Relaxed structures from a DFT study of an O vacancy near the interface of Al2O3/SiO2 on Si(001)

They can include metastable forms and reference structures, such as a clean host or a free molecule. Learned potentials proposed many of the starting structures, and made any amorphous part.

A periodic cell (Al42H4O118Si118, charge +2), relaxed in r2SCAN:
282
Lattice="10.8885 0 0 0 10.8885 0 -0.3053 0.1939 35.7492" pbc="T T T"
Si 7.106 7.123 0.037
Si 0.841 6.363 0.275
Si 10.03 4.563 0.442
Si 9.262 9.418 0.362
Si 6.746 1.25 0.498
Si 3.615 3.57 0.485
Si 4.453 10.059 0.5
Si 1.996 1.795 0.578
Si 5.522 8.213 1.523
Si 2.65 5.438 1.563
Si 8.231 5.594 1.582
Si 0.008 8.194 1.591
Si 0.141 2.802 1.674
Si 5.453 2.788 1.74
Si 8.195 10.895 1.83
Si 2.924 0.18 1.987
Si 4.097 6.848 2.851
Si 9.624 1.439 3.003
Si 6.872 4.21 2.951
Si 9.543 6.913 3.047
Si 1.413 9.563 2.975
Si 1.413 4.154 3.111
Si 6.812 9.512 3.081
Si 4.256 1.497 3.299
Si 8.232 2.814 4.346
Si 5.473 5.543 4.323
Si 2.783 8.193 4.332
Si 0.072 0.058 4.379
Si 0.012 5.516 4.422
Si 2.782 2.849 4.524
Si 8.207 8.225 4.464
Si 5.549 10.897 4.529
Si 1.42 6.867 5.733
Si 1.41 1.415 5.775
Si 6.928 1.433 5.767
Si 9.559 4.14 5.772
Si 4.167 4.212 5.79
Si 6.822 6.858 5.758
Si 4.112 9.543 5.776
Si 9.589 9.612 5.762
Si 2.765 0.046 7.138
Si 5.528 2.791 7.11
Si 8.193 5.506 7.136
Si 0.065 8.23 7.111
Si 8.253 0.077 7.162
Si 0.049 2.78 7.152
Si 2.772 5.538 7.152
Si 5.484 8.208 7.165
Si 4.152 1.426 8.454
Si 9.603 1.413 8.524
Si 1.419 4.157 8.502
Si 6.84 4.153 8.492
Si 4.115 6.872 8.529
Si 9.583 6.874 8.469
Si 1.415 9.569 8.487
Si 6.87 9.588 8.497
Si 8.224 2.808 9.832
Si 2.82 2.793 9.851
Si 0.053 5.538 9.879
Si 5.462 5.489 9.881
Si 2.753 8.229 9.897
Si 8.242 8.224 9.879
Si 0.069 10.905 9.871
Si 5.47 10.934 9.854
Si 1.475 1.38 11.144
Si 6.836 1.454 11.129
Si 9.562 4.168 11.196
Si 6.837 6.854 11.192
Si 4.115 9.568 11.25
Si 4.112 4.167 11.293
Si 1.407 6.891 11.287
Si 9.64 9.535 11.27
Si 8.22 0.11 12.446
Si 0.13 2.776 12.427
Si 5.531 2.775 12.586
Si 8.163 5.506 12.583
Si 5.476 8.171 12.601
Si 2.752 10.937 12.62
Si 2.733 5.539 12.708
Si 0.092 8.198 12.775
Si 9.615 1.48 13.714
Si 6.868 9.651 13.761
Si 4.139 1.429 13.894
Si 1.29 4.108 13.951
Si 6.877 4.107 13.996
Si 9.523 6.743 14.034
Si 4.163 6.851 14.107
Si 1.463 9.656 14.151
Si 8.674 3.081 15.141
Si 8.394 8.526 15.107
Si 2.911 2.95 15.202
Si 5.416 10.827 15.162
Si 10.354 4.881 15.268
O 9.612 9.562 15.342
Si 10.572 10.864 15.253
Si 5.244 5.123 15.399
Si 3.177 8.57 15.439
O 4.017 4.077 15.582
O 4.384 9.64 15.597
H 6.056 0.529 16.36
O 8.282 2.215 16.485
O 2.309 2.356 16.584
O 7.73 8.354 16.578
O 10.433 0.68 16.714
H -0.121 5.21 16.659
O 5.747 5.363 16.91
O 2.834 8.202 16.994
Si 9.175 1.336 17.55
O 7.88 6.231 18.006
Si 8.083 7.816 18.048
Si 2.552 2.361 18.188
O 3.825 10.383 18.23
Si 6.517 5.414 18.335
O 8.31 0.26 18.356
Si 3.204 8.897 18.42
O 4.126 1.984 18.531
O 9.8 2.445 18.535
O 9.576 8.043 18.624
O 2.28 3.822 18.843
O 1.597 1.267 18.881
O 6.949 4 18.981
O 7.067 8.648 19.104
O 1.804 9.043 19.238
Si 4.315 0.58 19.316
O 4.161 8.163 19.424
O 5.741 6.152 19.491
Al 7.588 10.339 19.713
O 5.822 0.221 19.884
Al 5.705 7.769 20.039
Si 9.939 2.714 20.106
O 0.088 3.917 20.297
Si 9.669 7.998 20.262
Si 1.707 4.029 20.359
Al 1.517 0.999 20.588
Si 7.054 3.774 20.59
O 9.162 9.527 20.619
O 3.463 0.668 20.741
O 10.532 1.317 20.831
O 8.521 3.067 20.776
Si 1.54 8.761 20.784
O 2.172 5.414 20.947
O 8.891 6.777 20.886
O 0.252 7.846 20.872
O 5.878 2.787 21.035
O 2.138 2.653 21.232
O 7.79 0.454 21.295
Al 6.222 1.153 21.431
O 1.346 10.25 21.502
O 7.149 5.011 21.662
O 5.996 8.231 21.661
Al 9.475 10.953 21.66
O 2.543 8.148 21.918
Al 3.527 1.904 22.244
Al 8.806 5.599 22.159
Al 2.871 6.38 22.175
O 4.497 5.823 22.519
O 5.118 1.126 22.792
O 9.872 4.491 22.881
Al 6.276 5.867 23.109
Al 2.326 9.912 23.074
Al 5.552 8.646 23.237
O 9.985 10.838 23.263
O 2.559 0.806 23.372
O 3.328 3.14 23.551
O 8.065 6.38 23.573
O 4.014 9.524 23.604
O 2.326 5.809 23.773
Al 3.982 4.741 23.935
O 5.853 4.472 24.087
O 6.393 9.996 24.096
Al 4.933 11.001 24.205
O 0.479 2.433 24.253
O 5.818 7.265 24.255
Al 10.099 3.711 24.376
Al 10.163 1.124 24.496
Al 2.18 2.165 24.532
O -0.156 7.491 24.466
O 1.641 9.394 24.621
Al 1.026 6.242 24.843
Al 9.007 7.165 24.814
O 8.936 2.335 24.898
O 8.831 8.904 25.038
Al -0.147 9.229 25.241
O -0.073 4.93 25.43
Al 7.324 9.596 25.539
Al 3.146 9.355 25.649
O 4.069 4.687 25.71
O -0.137 11.01 25.743
Al 5.898 4.209 25.826
O 4.148 10.934 25.777
O 3.747 7.719 25.899
O 5.759 2.27 25.964
Al 5.399 7.181 25.986
Al 7.614 2.098 26.209
O 2.646 2.154 26.238
O 7.691 0.209 26.31
O 7.582 3.894 26.395
O 1.469 6.52 26.536
O 8.867 6.709 26.543
O 6.222 8.649 26.615
O 6.276 5.834 26.701
Al 4.31 1.677 26.835
O -0.153 9.029 27.062
Al 0.262 5.315 27.22
Al 3.305 4.664 27.258
Al 7.962 5.356 27.322
O 2.501 9.179 27.312
Al 2.624 7.416 27.526
Al 0.159 10.949 27.477
O 1.63 4.189 27.592
O -0.078 2.037 27.706
O 9.637 4.483 27.841
Al 9.6 7.897 27.765
Al 1.642 2.376 27.889
O 8.071 1.879 27.964
O 4.198 3.296 27.988
O 3.885 6.168 27.966
O 1.75 0.541 28.088
Al 8.094 10.939 28.056
O 8.166 8.863 28.242
O 4.346 0.685 28.43
Al 9.44 2.82 28.428
Al 6.386 8.724 28.422
O 10.569 6.581 28.545
Al 3.027 10.32 28.494
O 9.744 10.833 28.707
O 4.628 9.001 28.888
O 6.655 10.677 29.012
O 8.059 5.712 29.334
O 6.007 7.087 29.402
O 2.295 7.206 29.406
Si 5.462 0.669 29.722
O 2.281 2.687 29.708
Al 9.859 5.231 29.676
Al 4.108 6.687 29.685
Al 4.058 3.232 29.753
O 9.322 3.483 30.065
O 5.374 2.178 30.238
O 0.774 4.769 30.245
O 2.82 9.833 30.207
Si 9.923 10.693 30.343
O 4.089 4.972 30.446
Si 7.085 6.447 30.441
Si 4.311 9.201 30.518
O 9.712 9.125 30.625
Al 1.178 6.598 30.663
O 0.537 11.021 30.666
O 8.905 0.83 30.984
Si 1.378 3.381 30.956
O 10.217 6.56 31.046
O 5.124 10.528 30.96
O 4.339 7.775 31.18
O 7.817 7.635 31.254
Al 9.43 2.426 31.478
Al 1.657 10.058 31.478
Si 9.372 7.871 31.552
O 0.259 2.602 31.745
O 6.569 5.57 31.716
O 2.656 3.604 31.993
Si 3.347 5.072 31.988
O 2.213 6.154 31.99
O 1.136 8.426 32.011
O 8.367 2.83 32.733
O 2.456 10.887 32.737
O 4.435 5.325 33.134
O 9.729 8.103 33.12
Si 6.025 5.551 33.267
Si 0.432 8.257 33.484
Si 7.9 3.309 34.14
O 6.619 4.289 34.052
Si 1.975 10.676 34.225
O 6.319 6.802 34.301
O 0.702 9.647 34.271
O 0.849 7.032 34.472
H 3.683 4.002 34.826
O 9.144 4.138 34.802
O 1.498 1.18 34.912
O 3.158 9.888 35.027
H 9.448 10.402 34.971
O 7.391 2.096 35.11
O 7.876 8.512 35.535
O 5.308 0.387 35.684

A periodic cell (Al42H4O118Si118), relaxed in r2SCAN:
282
Lattice="10.8885 0 0 0 10.8885 0 -0.3053 0.1939 35.7492" pbc="T T T"
Si 7.137 7.104 0.084
Si 0.847 6.345 0.307
Si 9.284 9.389 0.411
Si 6.751 1.222 0.515
Si 3.628 3.548 0.513
Si 10.047 4.538 0.474
Si 4.472 10.028 0.523
Si 2.018 1.773 0.6
Si 5.539 8.19 1.524
Si 2.665 5.419 1.575
Si 8.254 5.57 1.597
Si 0.025 8.17 1.623
Si 0.163 2.779 1.68
Si 5.476 2.762 1.748
Si 8.202 10.879 1.84
Si 2.95 0.155 1.988
Si 4.116 6.829 2.872
Si 9.64 1.419 3.021
Si 6.888 4.186 2.973
Si 1.435 9.547 3.003
Si 1.429 4.132 3.132
Si 9.559 6.887 3.081
Si 6.825 9.489 3.104
Si 4.271 1.479 3.317
Si 5.492 5.521 4.33
Si 2.802 8.174 4.343
Si 0.085 0.039 4.386
Si 8.248 2.791 4.354
Si 0.028 5.49 4.433
Si 2.808 2.827 4.528
Si 8.218 8.208 4.47
Si 5.56 10.878 4.529
Si 1.425 1.398 5.788
Si 6.942 1.41 5.779
Si 9.572 4.117 5.792
Si 4.184 4.194 5.808
Si 1.437 6.845 5.75
Si 6.838 6.838 5.775
Si 4.129 9.527 5.795
Si 9.604 9.594 5.779
Si 5.543 2.769 7.11
Si 8.205 5.485 7.136
Si 0.08 8.211 7.111
Si 2.778 10.917 7.137
Si 8.267 0.059 7.165
Si 0.064 2.757 7.153
Si 2.789 5.517 7.156
Si 5.501 8.189 7.165
Si 4.167 1.404 8.464
Si 9.616 1.394 8.535
Si 1.434 4.135 8.516
Si 6.856 4.131 8.501
Si 4.128 6.857 8.541
Si 9.598 6.852 8.479
Si 1.429 9.551 8.496
Si 6.884 9.568 8.508
Si 2.834 2.772 9.849
Si 8.238 2.79 9.83
Si 5.479 10.908 9.847
Si 0.066 5.516 9.876
Si 5.474 5.47 9.872
Si 2.767 8.214 9.894
Si 8.261 8.205 9.873
Si 0.082 10.884 9.867
Si 6.847 1.427 11.125
Si 1.491 1.354 11.153
Si 9.582 4.142 11.207
Si 6.852 6.836 11.19
Si 4.126 4.149 11.293
Si 1.417 6.878 11.293
Si 4.126 9.548 11.263
Si 9.655 9.519 11.278
Si 8.233 0.091 12.427
Si 0.146 2.747 12.424
Si 5.54 2.75 12.559
Si 8.176 5.487 12.571
Si 5.496 8.153 12.589
Si 2.761 10.909 12.627
Si 2.744 5.524 12.691
Si 0.106 8.181 12.779
Si 9.633 1.441 13.719
Si 6.89 9.634 13.759
Si 4.148 1.418 13.893
Si 1.307 4.088 13.946
Si 6.885 4.08 13.975
Si 9.52 6.73 14.04
Si 4.181 6.834 14.102
Si 1.484 9.628 14.191
Si 8.68 3.059 15.104
Si 8.4 8.512 15.107
Si 5.433 10.816 15.136
Si 2.933 2.949 15.183
Si 10.356 4.855 15.24
Si 10.584 10.83 15.247
Si 5.262 5.103 15.344
Si 3.222 8.543 15.447
O 9.619 9.532 15.424
O 4.037 4.066 15.621
O 4.415 9.63 15.623
H 6.076 0.526 16.334
O 8.293 2.215 16.482
O 2.332 2.353 16.582
H -0.135 5.162 16.643
O 7.705 8.337 16.587
O 10.457 0.672 16.716
O 5.814 5.37 16.85
O 2.95 8.158 17.038
Si 9.195 1.336 17.52
Si 8.085 7.823 18.046
O 7.893 6.238 18.075
Si 2.567 2.372 18.172
O 3.843 10.403 18.237
Si 6.512 5.413 18.292
O 8.331 0.276 18.365
Si 3.266 8.901 18.44
O 9.814 2.442 18.529
O 4.14 2.009 18.554
O 9.58 8.068 18.619
O 2.284 3.829 18.847
O 1.616 1.281 18.885
O 6.938 4.006 18.968
O 7.081 8.646 19.147
O 1.841 9.032 19.229
Si 4.329 0.598 19.319
O 5.674 6.146 19.419
O 4.207 8.271 19.546
Al 7.603 10.355 19.701
O 5.837 0.235 19.9
Si 9.936 2.717 20.09
Al 5.739 7.722 20.064
Si 9.678 8.012 20.249
O 0.083 3.919 20.305
Si 1.701 4.035 20.351
Al 1.527 1.017 20.583
Si 7.054 3.793 20.569
O 9.175 9.538 20.627
O 3.48 0.688 20.752
O 10.537 1.329 20.837
O 8.518 3.075 20.767
Si 1.553 8.772 20.769
O 2.143 5.426 20.946
O 8.911 6.791 20.885
O 0.262 7.865 20.859
O 5.882 2.81 21.041
O 2.139 2.668 21.242
O 7.798 0.455 21.314
Al 6.241 1.179 21.428
O 1.361 10.264 21.49
O 7.145 5.04 21.631
Al 9.49 10.96 21.658
O 6.054 7.97 21.752
O 2.522 8.155 21.934
Al 3.542 1.919 22.233
Al 8.794 5.619 22.153
Al 2.84 6.387 22.174
O 4.462 5.824 22.501
O 5.139 1.149 22.795
O 9.853 4.514 22.891
Al 6.249 5.952 23.04
Al 2.337 9.915 23.057
Al 5.559 8.624 23.247
O 10.01 10.84 23.263
O 2.579 0.815 23.374
O 3.345 3.154 23.549
O 4.035 9.535 23.534
O 8.054 6.428 23.552
O 2.314 5.822 23.78
Al 3.997 4.761 23.923
O 5.867 4.534 24.057
O 6.394 9.988 24.088
O 0.49 2.457 24.248
Al 4.925 10.994 24.176
O 5.788 7.266 24.294
Al 10.1 3.732 24.378
Al 10.18 1.143 24.482
Al 2.193 2.181 24.52
O -0.16 7.517 24.46
O 1.655 9.414 24.619
Al 1.021 6.269 24.845
Al 8.997 7.191 24.799
O 8.946 2.342 24.889
O 8.826 8.931 25.037
Al -0.15 9.256 25.226
O -0.074 4.953 25.43
Al 7.315 9.609 25.547
O -0.121 0.148 25.736
O 4.086 4.715 25.702
Al 3.128 9.38 25.682
Al 5.924 4.245 25.791
O 4.154 10.939 25.758
O 3.736 7.752 25.919
O 5.77 2.305 25.964
Al 5.381 7.187 26.016
Al 7.624 2.122 26.204
O 2.657 2.171 26.229
O 7.683 0.228 26.31
O 7.607 3.923 26.362
O 1.462 6.553 26.538
O 8.855 6.734 26.529
O 6.217 8.661 26.627
O 6.276 5.842 26.721
Al 4.322 1.704 26.829
O -0.155 9.053 27.046
Al 0.263 5.339 27.218
Al 3.321 4.686 27.251
Al 7.971 5.374 27.323
O 2.486 9.202 27.34
Al 0.168 10.974 27.471
O 1.64 4.216 27.572
Al 2.606 7.436 27.552
O -0.069 2.063 27.7
Al 9.597 7.92 27.747
O 9.643 4.501 27.836
Al 1.651 2.405 27.881
O 8.085 1.904 27.956
O 4.196 3.315 27.988
O 3.881 6.197 27.967
O 1.757 0.569 28.083
Al 8.104 10.96 28.056
O 8.169 8.894 28.231
O 4.354 0.703 28.42
Al 9.453 2.844 28.438
Al 6.39 8.743 28.431
O 10.558 6.606 28.52
Al 3.027 10.348 28.511
O 9.76 10.854 28.699
O 4.634 9.027 28.895
O 6.665 10.705 29.012
O 8.066 5.733 29.327
O 6.011 7.103 29.404
O 2.294 7.221 29.43
Si 5.468 0.692 29.719
O 2.277 2.715 29.683
Al 9.88 5.269 29.682
Al 4.113 6.707 29.695
Al 4.054 3.258 29.761
O 9.342 3.516 30.069
O 5.376 2.203 30.227
O 2.82 9.848 30.215
O 0.794 4.812 30.257
Si 9.938 10.715 30.34
O 4.111 4.997 30.44
Si 7.091 6.459 30.446
Si 4.314 9.226 30.528
O 9.706 9.15 30.615
Al 1.202 6.664 30.747
O 0.552 11.017 30.683
Si 1.393 3.413 30.945
O 8.922 0.87 30.952
O 10.217 6.588 31.037
O 5.128 10.555 30.956
O 7.817 7.667 31.232
O 4.343 7.799 31.184
Al 9.448 2.455 31.488
Al 1.662 10.045 31.506
Si 9.369 7.898 31.55
O 0.283 2.622 31.73
O 6.6 5.583 31.723
O 2.705 3.596 31.95
Si 3.388 5.07 32.001
O 2.247 6.14 32.029
O 1.133 8.382 31.986
O 8.39 2.822 32.745
O 2.512 10.861 32.732
O 4.479 5.317 33.13
O 9.731 8.126 33.108
Si 6.069 5.549 33.294
Si 0.433 8.248 33.497
O 6.645 4.264 34.042
Si 7.924 3.282 34.169
O 0.729 9.664 34.205
Si 2.028 10.671 34.233
O 6.359 6.791 34.316
O 0.833 7.03 34.479
H 3.685 3.963 34.846
O 9.165 4.114 34.817
O 1.55 1.177 34.9
O 3.182 9.852 35.026
H 9.493 10.366 35.021
O 7.395 2.062 35.103
O 7.912 8.485 35.539
O 5.317 0.36 35.674

A periodic cell (Al42H4O118Si118, charge +1, net moment 1 μB), relaxed in r2SCAN:
282
Lattice="10.8885 0 0 0 10.8885 0 -0.3053 0.1939 35.7492" pbc="T T T"
Si 7.117 7.113 0.059
Si 0.839 6.351 0.29
Si 9.269 9.403 0.386
Si 6.743 1.234 0.505
Si 3.615 3.556 0.498
Si 10.035 4.548 0.458
Si 4.457 10.041 0.512
Si 2.001 1.78 0.587
Si 5.526 8.2 1.522
Si 2.653 5.426 1.567
Si 8.238 5.581 1.586
Si 0.012 8.181 1.605
Si 0.148 2.789 1.676
Si 5.46 2.773 1.742
Si 8.194 10.886 1.834
Si 2.932 0.166 1.986
Si 4.102 6.837 2.86
Si 9.627 1.428 3.011
Si 6.875 4.198 2.96
Si 1.419 9.554 2.988
Si 1.416 4.142 3.121
Si 9.546 6.899 3.062
Si 6.813 9.5 3.091
Si 4.259 1.487 3.306
Si 8.235 2.802 4.348
Si 5.478 5.532 4.324
Si 2.788 8.183 4.336
Si 0.074 0.048 4.381
Si 0.015 5.503 4.426
Si 2.79 2.837 4.525
Si 8.208 8.216 4.465
Si 5.549 10.887 4.528
Si 1.423 6.856 5.74
Si 1.412 1.406 5.78
Si 6.929 1.422 5.771
Si 9.56 4.129 5.78
Si 4.17 4.203 5.797
Si 6.824 6.848 5.764
Si 4.115 9.535 5.784
Si 9.591 9.603 5.769
Si 2.766 0.038 7.136
Si 5.53 2.78 7.109
Si 8.194 5.496 7.135
Si 0.068 8.221 7.11
Si 8.255 0.068 7.162
Si 0.051 2.769 7.151
Si 2.775 5.528 7.153
Si 5.487 8.199 7.164
Si 4.154 1.416 8.457
Si 9.604 1.405 8.527
Si 1.421 4.147 8.507
Si 6.843 4.143 8.495
Si 4.117 6.866 8.533
Si 9.585 6.864 8.473
Si 1.416 9.561 8.49
Si 6.872 9.579 8.5
Si 2.822 2.784 9.849
Si 8.226 2.8 9.83
Si 5.469 10.923 9.849
Si 0.054 5.528 9.876
Si 5.463 5.48 9.875
Si 2.755 8.223 9.894
Si 8.245 8.216 9.874
Si 0.07 10.896 9.867
Si 1.478 1.369 11.146
Si 6.836 1.443 11.126
Si 9.566 4.157 11.2
Si 6.838 6.847 11.19
Si 4.113 4.16 11.292
Si 1.407 6.886 11.288
Si 9.641 9.529 11.272
Si 4.115 9.56 11.255
Si 8.22 0.103 12.434
Si 0.132 2.763 12.424
Si 5.53 2.766 12.573
Si 8.163 5.499 12.575
Si 5.48 8.163 12.594
Si 2.751 10.926 12.62
Si 2.733 5.533 12.698
Si 0.094 8.192 12.774
Si 9.617 1.463 13.714
Si 6.873 9.644 13.758
Si 4.138 1.425 13.893
Si 1.294 4.099 13.947
Si 6.874 4.098 13.986
Si 9.517 6.738 14.033
Si 4.165 6.844 14.104
Si 1.466 9.648 14.166
Si 8.671 3.073 15.12
Si 8.393 8.52 15.102
Si 5.419 10.822 15.147
Si 2.916 2.951 15.191
Si 10.571 10.85 15.246
Si 10.35 4.87 15.25
Si 5.246 5.117 15.373
Si 3.19 8.561 15.435
O 9.611 9.548 15.381
O 4.021 4.073 15.601
O 4.394 9.635 15.607
H 6.059 0.529 16.346
O 8.283 2.218 16.481
O 2.315 2.357 16.582
H -0.134 5.189 16.647
O 7.714 8.342 16.577
O 10.44 0.679 16.711
O 5.769 5.372 16.883
O 2.87 8.189 17.006
Si 9.181 1.339 17.532
O 7.882 6.234 18.038
Si 8.08 7.819 18.043
Si 2.554 2.368 18.178
O 3.823 10.397 18.228
Si 6.507 5.417 18.315
O 8.316 0.271 18.358
Si 3.219 8.904 18.42
O 4.127 1.998 18.543
O 9.803 2.447 18.529
O 9.573 8.054 18.62
O 2.277 3.828 18.844
O 1.6 1.276 18.881
O 6.933 4.005 18.975
O 7.068 8.651 19.115
O 1.81 9.045 19.231
Si 4.314 0.589 19.315
O 5.707 6.154 19.461
O 4.169 8.211 19.468
Al 7.59 10.348 19.702
O 5.822 0.227 19.887
Al 5.712 7.758 20.042
Si 9.933 2.717 20.095
O 0.082 3.92 20.3
Si 9.668 8.005 20.254
Si 1.7 4.032 20.355
Al 1.515 1.008 20.583
Si 7.048 3.783 20.579
O 9.164 9.533 20.62
O 3.464 0.676 20.744
O 10.528 1.324 20.831
O 8.516 3.075 20.769
Si 1.54 8.768 20.775
O 2.159 5.418 20.948
O 8.895 6.784 20.884
O 0.252 7.855 20.864
O 5.875 2.797 21.039
O 2.133 2.659 21.236
O 7.788 0.456 21.298
Al 6.224 1.162 21.427
O 1.346 10.257 21.497
O 7.141 5.023 21.65
O 6.013 8.145 21.689
Al 9.475 10.958 21.656
O 2.53 8.154 21.922
Al 3.527 1.909 22.238
Al 8.797 5.607 22.153
Al 2.857 6.386 22.173
O 4.482 5.826 22.515
O 5.12 1.133 22.792
O 9.858 4.501 22.884
Al 6.263 5.893 23.088
Al 2.325 9.912 23.065
Al 5.55 8.639 23.241
O 9.987 10.842 23.26
O 2.562 0.809 23.373
O 3.329 3.146 23.549
O 8.055 6.398 23.562
O 4.015 9.526 23.583
O 2.317 5.816 23.774
Al 3.981 4.749 23.931
O 5.852 4.492 24.079
O 6.387 9.995 24.095
O 0.478 2.444 24.249
Al 4.922 10.999 24.194
O 5.804 7.266 24.269
Al 10.094 3.721 24.375
Al 10.164 1.133 24.488
Al 2.179 2.171 24.527
O -0.164 7.502 24.461
O 1.64 9.401 24.618
Al 1.019 6.255 24.842
Al 8.996 7.176 24.805
O 8.934 2.34 24.895
O 8.823 8.917 25.034
Al -0.155 9.24 25.232
O -0.079 4.941 25.428
Al 7.315 9.603 25.542
O 4.068 4.698 25.707
Al 3.134 9.363 25.659
O -0.135 11.022 25.738
Al 5.9 4.222 25.817
O 4.144 10.937 25.77
O 3.739 7.731 25.907
O 5.757 2.283 25.966
Al 5.388 7.184 25.997
Al 7.613 2.108 26.209
O 2.643 2.161 26.234
O 7.685 0.217 26.311
O 7.584 3.906 26.385
O 1.461 6.535 26.535
O 8.852 6.721 26.533
O 6.216 8.655 26.62
O 6.268 5.838 26.71
Al 4.308 1.687 26.832
O -0.161 9.04 27.052
Al 0.256 5.326 27.217
Al 3.303 4.674 27.256
Al 7.959 5.364 27.323
O 2.489 9.188 27.321
Al 2.609 7.424 27.539
Al 0.157 10.959 27.472
O 1.626 4.201 27.582
O -0.082 2.048 27.703
O 9.633 4.491 27.836
Al 9.591 7.907 27.753
Al 1.638 2.388 27.886
O 8.072 1.89 27.963
O 4.19 3.304 27.988
O 3.874 6.179 27.97
O 1.746 0.553 28.085
Al 8.094 10.948 28.058
O 8.162 8.877 28.238
O 4.342 0.693 28.425
Al 9.44 2.832 28.433
Al 6.382 8.732 28.426
O 10.556 6.593 28.527
Al 3.02 10.331 28.499
O 9.748 10.84 28.703
O 4.625 9.012 28.89
O 6.653 10.689 29.011
O 8.057 5.722 29.33
O 6.002 7.093 29.403
O 2.288 7.214 29.421
Si 5.458 0.679 29.72
O 2.272 2.701 29.696
Al 9.867 5.253 29.677
Al 4.104 6.695 29.691
Al 4.05 3.243 29.757
O 9.329 3.503 30.066
O 5.368 2.189 30.232
O 2.813 9.838 30.209
O 0.781 4.795 30.254
Si 9.925 10.706 30.343
O 4.095 4.983 30.445
Si 7.082 6.451 30.443
Si 4.306 9.211 30.521
O 9.698 9.142 30.627
Al 1.188 6.636 30.715
O 0.538 11.019 30.678
O 8.907 0.856 30.963
Si 1.38 3.398 30.951
O 10.211 6.577 31.038
O 5.119 10.54 30.957
O 7.809 7.649 31.243
O 4.335 7.786 31.182
Al 9.434 2.444 31.482
Al 1.654 10.047 31.49
Si 9.362 7.885 31.552
O 0.265 2.614 31.739
O 6.581 5.573 31.72
O 2.676 3.597 31.972
Si 3.365 5.067 31.996
O 2.229 6.145 32.016
O 1.128 8.396 31.995
O 8.371 2.826 32.738
O 2.48 10.867 32.733
O 4.455 5.316 33.134
O 9.724 8.11 33.115
Si 6.044 5.549 33.281
Si 0.427 8.247 33.489
O 6.631 4.279 34.053
Si 7.908 3.294 34.155
O 0.711 9.65 34.236
Si 1.997 10.669 34.228
O 6.334 6.798 34.307
O 0.836 7.026 34.475
H 3.678 3.978 34.834
O 9.154 4.12 34.809
O 1.519 1.174 34.904
O 3.166 9.866 35.027
H 9.468 10.384 34.996
O 7.389 2.077 35.106
O 7.889 8.498 35.536
O 5.307 0.371 35.679
